rock-salt CdS (Fm-3m), Y on Cd's site, in the growth that favours it most / r²SCAN with HSE06 band edges (remark: Its formation energy is below zero at every Fermi level, so either the crystal takes up this defect in bulk, or a competing phase that would limit it isn't listed) / defect formation energy ΔH_D,q (q = +1, E_F = E_V) -1.60 eV / defect formation energy ΔH_D,q (q = 0, E_F = E_V) -0.37 eV
sodalite-type Mg₄P₆N₁₂S, Sᵢ, under the most favorable growth conditions for the defect / r²SCAN with HSE06 band edges / defect formation energy ΔH_D,q (q = +4, E_F = E_V) 2.11 eV / defect formation energy ΔH_D,q (q = +3, E_F = E_V) 1.45 eV / defect formation energy ΔH_D,q (q = +2, E_F = E_V) 1.51 eV / defect formation energy ΔH_D,q (q = +1, E_F = E_V) 1.33 eV / defect formation energy ΔH_D,q (q = 0, E_F = E_V) 2.38 eV / defect formation energy ΔH_D,q (q = -1, E_F = E_V) 6.80 eV